At the HSE06 level, the (B(C)–B(Si)) defect complex in 3C-silicon carbide (space group F-43m) shows a pairing energy (EF at the VBM, energy cost of separating the pair) of 1.63 eV, a pairing energy (EF at midgap, energy cost of separating the pair) of 0.60 eV, a pairing energy (EF at the CBM, energy cost of separating the pair) of -0.53 eV and a pairing energy (neutral pair from neutral constituents, energy cost of separating the pair) of 1.76 eV.
At the HSE06 level, the (Al(Hf)–Sr(Hf)) defect complex in monoclinic hafnium oxide (remark: the host may rearrange around Al_Hf–Sr_Hf(0); the host may rearrange around Sr_Hf(0)) shows a pairing energy (neutral pair from neutral constituents, energy cost of separating the pair) of 1.59 eV.
According to r2SCAN, the (Y(Zr)–Fᵢ) defect complex in m-zirconia (remark: Y_Zr–F_i(0) can rearrange into a lower defect; the host may rearrange around Y_Zr–F_i(0); Y_Zr–F_i can rearrange into a lower defect; F_i(+1) can rearrange into a lower defect; F_i can rearrange into a lower defect) has a pairing energy ((Y(Zr)–Fᵢ)× formed from Y(Zr)′ + Fᵢ•, energy cost of separating the pair) of 1.65 eV.
At the PBE0 level, the (Ti(Ga)–Zr(Ga)) defect complex in β-gallium oxide (space group C2/m) shows a pairing energy ((Ti(Ga)–Zr(Ga))•• formed from Ti(Ga)• + Zr(Ga)•, energy cost of separating the pair) of -0.29 eV and a pairing energy ((Ti(Ga)–Zr(Ga))• formed from Ti(Ga)× + Zr(Ga)•, energy cost of separating the pair) of 0.09 eV.
At the PBE0 level, the (La(Zr)–Sc(Hf)) defect complex in ordered Hf₀.₅Zr₀.₅O₂ (space group Pc) (an ordered alloy) (remark: the host may rearrange around La_Zr–Sc_Hf(+2); the host may rearrange around La_Zr(+1); the host may rearrange around Sc_Hf(+1)) shows a pairing energy ((La(Zr)–Sc(Hf))•• formed from La(Zr)• + Sc(Hf)•, energy cost of separating the pair) of 1.03 eV.
At the HSE06 level, the (C(O)–Zn(In)) defect complex in bixbyite indium oxide (space group Ia-3) (remark: C_O–Zn_In(+5) may not be converged; C_O(+6) may not be converged) shows a pairing energy ((C(O)–Zn(In))••••• formed from C(O)•••••• + Zn(In)′, energy cost of separating the pair) of 3.79 eV.
According to r2SCAN, the (Hf(In)–W(In)) defect complex in IGZO (InGaZnO₄) (space group P2/m) (an ordered alloy) has a pairing energy ((Hf(In)–W(In))••• formed from Hf(In)• + W(In)••, energy cost of separating the pair) of -0.37 eV and a pairing energy ((Hf(In)–W(In))•• formed from Hf(In)• + W(In)•, energy cost of separating the pair) of -0.11 eV.
According to HSE06, the (S(P)–V(P)) defect complex in gallium phosphide (GaP) (remark: the host may rearrange around S_P–v_P(0); S_P–v_P can rearrange into a lower defect; v_P can rearrange into a lower defect) has a pairing energy (EF at midgap, energy cost of separating the pair) of 0.53 eV and a pairing energy (neutral pair from neutral constituents, energy cost of separating the pair) of 1.84 eV.
At the HSE06 level, the (B(Si)–Sb(Si)) defect complex in silicon (Si) shows a pairing energy ((B(Si)–Sb(Si))× formed from B(Si)′ + Sb(Si)•, energy cost of separating the pair) of 0.56 eV.
According to r2SCAN, the (F(O)–Zr(Si)) defect complex in low quartz (silica) has a pairing energy ((F(O)–Zr(Si))• formed from F(O)• + Zr(Si)×, energy cost of separating the pair) of 1.10 eV and a pairing energy ((F(O)–Zr(Si))′ formed from F(O)′ + Zr(Si)×, energy cost of separating the pair) of 0.94 eV.
At the PBE0 level, the (B(Si)–Mg(Si)) defect complex in β-silicon nitride shows a pairing energy ((B(Si)–Mg(Si))× formed from B(Si)× + Mg(Si)×, energy cost of separating the pair) of 0.97 eV, a pairing energy ((B(Si)–Mg(Si))′′ formed from B(Si)′ + Mg(Si)′, energy cost of separating the pair) of 0.16 eV and a pairing energy ((B(Si)–Mg(Si))′′′ formed from B(Si)′ + Mg(Si)′′, energy cost of separating the pair) of -1.09 eV.
According to r2SCAN, the (C(Ga)–Hᵢ) defect complex in gallium nitride (GaN) has a pairing energy ((C(Ga)–Hᵢ)•• formed from C(Ga)• + Hᵢ•, energy cost of separating the pair) of 1.70 eV and a pairing energy ((C(Ga)–Hᵢ)× formed from C(Ga)• + Hᵢ′, energy cost of separating the pair) of 2.86 eV.
According to HSE06, the (Se(P)–Hᵢ) defect complex in indium phosphide (InP) has a pairing energy (EF at the VBM, energy cost of separating the pair) of -0.41 eV, a pairing energy (EF at midgap, energy cost of separating the pair) of -0.41 eV, a pairing energy (EF at the CBM, energy cost of separating the pair) of 0.59 eV and a pairing energy (neutral pair from neutral constituents, energy cost of separating the pair) of 0.65 eV.
According to HSE06, C on Al's site next to F on O's site in α-Al2O3 (space group R-3c) (remark: C_Al–F_O(-4) can rearrange into a lower defect; C_Al–F_O(-4) has rearranged away from the named sites; C_Al–F_O(-4) may not be converged; C_Al–F_O can rearrange into a lower defect; the host may rearrange around C_Al(-3)) has a pairing energy ((C(Al)–F(O))′′′′ formed from C(Al)′′′ + F(O)′, energy cost of separating the pair) of 5.60 eV.
At the HSE06 level, the (Sc(Mg)–Sc(Mg)) defect complex in magnesium oxide (MgO) shows a pairing energy (EF at the VBM, energy cost of separating the pair) of -0.49 eV, a pairing energy (EF at midgap, energy cost of separating the pair) of -0.49 eV, a pairing energy (EF at the CBM, energy cost of separating the pair) of 0.87 eV and a pairing energy (neutral pair from neutral constituents, energy cost of separating the pair) of 0.87 eV.
According to HSE06, the (O(C)–Sn(C)) defect complex in diamond (carbon) has a pairing energy ((O(C)–Sn(C))•• formed from O(C)•• + Sn(C)×, energy cost of separating the pair) of 2.78 eV, a pairing energy ((O(C)–Sn(C))• formed from O(C)• + Sn(C)×, energy cost of separating the pair) of 3.07 eV, a pairing energy ((O(C)–Sn(C))× formed from O(C)× + Sn(C)×, energy cost of separating the pair) of 3.57 eV, a pairing energy ((O(C)–Sn(C))′ formed from O(C)′ + Sn(C)×, energy cost of separating the pair) of 4.23 eV and a pairing energy ((O(C)–Sn(C))′′ formed from O(C)′′ + Sn(C)×, energy cost of separating the pair) of 5.06 eV.